Simulation summary

r2SCAN meta-GGA gives Y2PdSn2 [C2/m] an E<sub>form</sub> of -0.91 eV atom⁻¹.
r²SCAN+rVV10 gives Cs<sub>2</sub>KAuO<sub>2</sub> [P4<sub>2</sub>/mnm, No. 136] an in-plane (ab) hole effective mass of 2.8 m₀ and a hole eff. mass (c direction) of 3.5 m₀.
r2SCAN meta-GGA gives Ta<sub>6</sub>VPd [I4/mmm, No. 139] a Ta 5d PDOS per atom integrated over occupied states of 4.0, a tantalum 5d band centre (filled states only, Fermi level at zero) of -2.05 eV, a V 3d PDOS per atom integrated over occupied states of 4.0, a vanadium 3d band centre (filled states only, Fermi level at zero) of -1.21 eV, a Pd 4d PDOS per atom integrated over occupied states of 9.0 and a palladium 4d band centre (filled states only, Fermi level at zero) of -4.34 eV.
r2SCAN meta-GGA gives Ca<sub>5</sub>P<sub>3</sub>H [P6<sub>3</sub>/mcm, No. 193] a Bader volume averaged over Ca sites of 14.1 Å³, a Bader volume averaged over P sites of 36.3 Å³ and a Bader volume averaged over H sites of 13.5 Å³.
r2SCAN meta-GGA gives calcium heptafluorotantalate [P2<sub>1</sub>/m, No. 11] a Ta–F nearest-neighbor distance of 1.91 Å and a Ca–F nearest-neighbor distance of 2.31 Å.
r2SCAN meta-GGA predicts that ordered BaPt<sub>2</sub>In<sub>0.5</sub>Ga<sub>1.5</sub> [P-4m2, No. 115] has a ρ × λ (worst axis) of 36.6 ×10⁻¹⁶ Ω m².
r2SCAN meta-GGA predicts that Mg<sub>2</sub>RhAu [P4/mmm, No. 123] has a B<sub>0</sub> of 114 GPa.
r²SCAN+U predicts that K6Na2MnW6O24·12H2O [R-3m] has a μ<sub>0M</sub> of 0.039 T.
r²SCAN+rVV10 gives Li<sub>2</sub>AgAuI<sub>4</sub> [I-42m, No. 121] an electric field gradient V<sub>zz</sub> at I of 19.1 ×10²¹ V/m², an asymmetry parameter η of the I EFG tensor of 0.67, a modulus of the iodine nuclear quadrupole coupling e²Qq/h of 317 MHz and a position of the highest-frequency peak in the iodine NQR spectrum of 88.6 MHz.
r²SCAN+U shifted to the HSE06 gap predicts that InCr<sub>2</sub>F<sub>6</sub> [C2, No. 5] has a static index of refraction (electronic only) of 1.63, an optical permittivity ε<sub>opt</sub> of 2.66, a n(589 nm) of 1.67, a double refraction at long wavelengths of 0.025, a Δn at 589 nm of 0.042 and a ν<sub>d</sub> of 20.
r2SCAN meta-GGA predicts that YPt<sub>3</sub>Al<sub>9</sub> [R32, No. 155] has a plasma energy of 3.33 eV, an rms Fermi velocity ⟨v_F²⟩^(1/2) of 7.36 ×10⁵ m/s, a product of resistivity and mean free path of 33.8 ×10⁻¹⁶ Ω m², a ħω_p,min of 2.76 eV, a maximum plasma frequency of 3.58 eV and a resistivity scaling figure of merit ρλ for the best axis of 29.4 ×10⁻¹⁶ Ω m².
r²SCAN+rVV10 gives Sc4MgSb5 [Immm] a Sc 3d partial density of states at the Fermi level per eV per Sc atom of 0.20, a Sb 5s partial density of states at the Fermi level per eV per Sb atom of 0.007 and a Sb 5p partial density of states at the Fermi level per eV per Sb atom of 0.36.
r2SCAN meta-GGA gives CaBiRuO<sub>6</sub> [P-31c, No. 163] a bandgap pressure coefficient α<sub>P</sub> of -5.7 meV/GPa, a calculated dE_g/d ln V of 0.50 eV, a calculated slope of the minimum direct gap vs. ln(V/V<sub>0</sub>) of 0.37 eV, a d ln μ/d ln V of the magnetic moment μ of 0.11 and a bulk modulus −V(∂P/∂V) of 87.4 GPa.
r²SCAN+U predicts that Ni(SeO<sub>3</sub>)<sub>2</sub> [P2<sub>1</sub>/c, No. 14] has a Bader volume averaged over Ni sites of 6.6 Å³, a Bader volume averaged over Se sites of 14.4 Å³ and a Bader volume averaged over O sites of 13.6 Å³.
r²SCAN+U+rVV10 shifted to the HSE06 gap predicts that Br6 Ni1 Rb1 Rh1 [P312] has a lowest photon energy with direct absorption coefficient α<sub>dir</sub> ≥ 1 μm⁻¹ of 3.09 eV, a calculated energy difference ΔE (absorption onset minus band gap) of 0.05 eV, a lowest photon energy with direct absorption coefficient α<sub>dir</sub> ≥ 10 μm⁻¹ of 3.15 eV, an α<sub>dir</sub>(589 nm) of 0.00 per μm and a η<sub>max</sub> of an ideal 0.5 μm thick solar cell (direct transitions only) of 3.5 %.
r²SCAN+rVV10 gives the 119Sn Mössbauer spectrum of SnH5C2PO3 [Cc] a Sn isomer shift δ (vs. CaSnO<sub>3</sub> or SnO<sub>2</sub>) of 3.21 mm/s, a Sn quadrupole splitting of 2.13 mm/s, an electric field gradient V<sub>zz</sub> at Sn of -25.6 ×10²¹ V/m² and an asymmetry parameter η of the Sn EFG tensor of 0.19.
r2SCAN meta-GGA gives beta-tellurium(VI) oxide an average electron effective mass of 0.56 m₀.
r²SCAN+rVV10 predicts that Cl2 F4 Rb2 Ru1 [C2/m] has a Ru–F nearest-neighbor distance of 1.89 Å, a Ru–Cl nearest-neighbor distance of 2.33 Å and a Rb–F nearest-neighbor distance of 2.90 Å.
r2SCAN meta-GGA predicts that TiNb2B2 [P4/mbm] has a smallest boron–boron separation d<sub>min</sub> of 1.83 Å, a Nb–B nearest-neighbor distance of 2.43 Å and a Ti–B nearest-neighbor distance of 2.50 Å.
r²SCAN+rVV10 gives CsAlTe<sub>3</sub> [P2<sub>1</sub>/c, No. 14] a ⟨q<sub>Bader</sub>⟩(Cs) of 0.80 e, a ⟨q<sub>Bader</sub>⟩(Al) of 2.00 e and a ⟨q<sub>Bader</sub>⟩(Te) of -0.93 e.
r²SCAN+rVV10 predicts that YICl [C2/m] has a distance to the convex hull of 44 meV/atom, a cohesive energy of 4.30 eV atom⁻¹, a crystal density of 4.44 g/cc and a SOC-corrected formation energy of -1.917 eV atom⁻¹.
r2SCAN meta-GGA predicts that Y<sub>3</sub>PSe<sub>2</sub> [P-3m1, No. 164] (remark: metallic, and in good metals electrons carry most of the heat) has a κ<sub>e</sub> (Wiedemann–Franz, 300 K) of 29 W/(m K), a K/G of 1.65, a v<sub>l</sub> of 5.33 km s⁻¹, a transverse speed of sound of 3.09 km s⁻¹, an average sound speed v<sub>avg</sub> of 3.43 km s⁻¹, a Debye characteristic temperature of 356 K and a minimal lattice thermal conductivity (k<sub>min</sub>) of 0.78 W/(m K).
r2SCAN meta-GGA predicts that Au<sub>3</sub>In<sub>2</sub>Sn<sub>2</sub> [C2/m, No. 12] has an elastic stiffness C46 of -7.2 GPa.
r²SCAN+rVV10 predicts that AuTeO<sub>4</sub> [Cmmm, No. 65] has a ⟨q<sub>Bader</sub>⟩(Au) of 1.14 e, a ⟨q<sub>Bader</sub>⟩(Te) of 3.10 e and a ⟨q<sub>Bader</sub>⟩(O) of -1.06 e.